{"compound": "rock-salt TmTe", "space_group": "Fm-3m", "system": "4f electrons in the valence", "method": "PBE", "spin magnetic moment of Tm [μB]": 1.16}